First-principles data

| Compound | Symmetry | Case | Theory | Remark | Result | measured |
|---|---|---|---|---|---|---|
| cleavage of bromine from surface-bound TaBr5, with TaBr4 and Br both staying adsorbed, on Al3Ta(110) terminated by aluminum | - | - | rev-vdW-DF2 | this method puts whole depositions too far uphill | reaction energy with each species adsorbed separately -1.20 eV | - |
| CO* on Al-terminated θ-CuAl2(001) | - | - | optB88-vdW//rev-vdW-DF2 | the same calculation in rev-vdW-DF2 missed its lab check | Ead (negative = bound) -0.87 eV; reaction energy to form it from the gases CH4, H2O and H2 1.76 eV | - |
| decomposition of surface-bound HCO to surface-bound CO and hydrogen adatom on W(110) | - | - | harmonic transition-state theory on optB88-vdW//rev-vdW-DF2 | the same calculation in rev-vdW-DF2 missed its lab check on barriers | log10 k_fwd (s⁻¹) at 200 °C 4.6; log10 k_fwd (s⁻¹) at 300 °C 6.2; log10 k_fwd (s⁻¹) at 400 °C 7.4; log10 of the backward rate constant in site⁻¹ s⁻¹ at 300 °C and unit coverages 4.8 | - |
| cubic aluminum | Fm-3m, No. 225 | neutral single vacancy (Va_{Al}) | r2SCAN+rVV10 on rescaled r2SCAN geometries | not checked against measurements | formation energy E_f 0.83 eV | Al (Fm-3m): vacancy formation energy = 0.7 eV (approximate, monovacancy enthalpy) |
| amorphous InGaZnO4 of low density (5.24 g/cm³) | - | O atom (neighbours Ga at 1.82 Å (which has 5 O), Ga at 1.92 Å (4 O), Zn at 1.97 Å (4 O); 2.48 Å from the defect) at interstitial H (charge -1; as H on metal; nearest metals Ga at 1.6 Å, In at 2.0 Å, Ga at 2.9 Å, Ga at 3.1 Å and Ga at 3.1 Å) | LAK ΔSCF on r2SCAN geometries | not checked against measurements; a learned potential made the glass; usually not the lowest form at this charge; without the cell's charged background, about 0.2 eV higher per unit of positive charge | O 1s core-level binding energy shift relative to the O average in the defect-free film -0.12 eV | - |
| the aqueous cleavage of the Si-N bond of Si(OH)3-NHSiH3 (a cluster model of silicon nitride) by OH⁻ | - | 3 further explicit waters, etchant at 1 mol/L, associative path | r2SCAN-D4/SMD//B3LYP-D4 | this method missed its lab check; ωB97M-V's Si-N barriers are far below those from measured etch rates | free energy of activation ΔG_act (25 °C, max. rise from reactants or any prior minimum) 52.4 kJ/mol; log10 of the Eyring rate constant per bond (s⁻¹) at 25 °C and 1 M etchant 3.6 | - |
| normal-density amorphous SiO2 generated by bond switching | - | reaction Si-O + HF → Si-F + H-O of one molecule with one Si-O bond, representative scissile bond of 1.61 Å, attacked Si center 4-fold coordinated by O, departing O 2-fold by Si with a bond angle of 141° | r2SCAN+rVV10 | the glass is a bond-switching model | zero-point shift in the energy of the molecular precursor state at the bond (free gas and empty glass as reference) 0.07 eV; change in zero-point energy on reaction (from the free molecule and the empty glass) 0.10 eV | - |
| wurtzite aluminum nitride | P63mc, No. 186 | native Al interstitial (Al_{i}), charge +2, spin 1/2, about C3v symmetry, nucleus: Al with 4 N at 1.83 to 2.21 Å and 1 Al at 2.41 Å, 2.41 Å from the atom with the most spin, mean of 3 alike | HSE06 hybrid DFT | this charge is never the stable one; the isotropic part lacks core polarization | isotropic hyperfine parameter a for ²⁷Al -18.0 MHz; ²⁷Al anisotropic hyperfine constant b (A∥ = a + 2b) 4.57 MHz | - |
| gas-phase reaction Al(iPr-amd)(C2H5)2 → Al(CH3CH(CH3)NC(CH3)NCHCH3)(C2H5)2 + CH3 | - | iPr-amd: N,N'-diisopropylacetamidinate | ωB97M(2)//PBE0-D3(BJ) | not checked against measurements | reaction enthalpy at 298 K 332.0 kJ/mol | - |
| diamond-cubic Ge | Fd-3m | N on Ge's site next to Si on Ge's site, at the measured lattice, charge 0, Cs symmetry, atom: the defect's N, with 1 Si and 2 Ge as neighbours | r2SCAN meta-GGA | - | maximum eigenvalue of the atom's 3×3 on-site Hessian block (all other atoms frozen) 18.3 eV/Å²; middle eigenvalue of the on-site force-constant matrix with all other atoms held fixed 11.1 eV/Å²; minimum principal value of the onsite force-constant tensor Φii (all other atoms clamped) 3.03 eV/Å² | - |
| reaction Al(N(CH3)2)(CH3)2* → Al(CH3)2* + N(CH3)2* on Al/Sc-terminated Al3Sc(111) | - | - | harmonic transition-state theory on rev-vdW-DF2 | this method missed its lab check on barriers | log10 k_fwd (s⁻¹) at 200 °C 7.0; log10 k_fwd (s⁻¹) at 300 °C 8.1; log10 k_fwd (s⁻¹) at 400 °C 8.9; log10 of the backward rate constant in site⁻¹ s⁻¹ at 300 °C and unit coverages 8.5; log10 γ at 300 °C, γ = reaction probability per gas-surface collision 0.0 | - |
| gaseous BF3(SMe2) | - | name: (dimethyl sulfide)trifluoroboron | ωB97M-V//ωB97X-D3(BJ) | - | S 3p character of the orbital vacated on vertical ionization 69 %; F 2p character of the orbital vacated on vertical ionization 14 %; H 1s character of the orbital vacated on vertical ionization 10 %; rms radius of the hole orbital for vertical ionization 1.7 Å | - |